We ran HSE06 on CsBiTa2O7 (space group Pmc2_1, #26) (remark: without LO-TO splitting) and found that its highest zone-center phonon is 961 cm⁻¹.

We ran PBEsol on NaPF6 (space group P6322) (remark: without LO-TO splitting) and found that its highest zone-center phonon is 857 cm⁻¹.